Computed values

Task: estimate the DFT-LDA result for orthorhombic ordered Ta0.5Nb0.5P(010) [Imm2] (10.0 Å thick film).
Answer: calculated bandgap 0.00 eV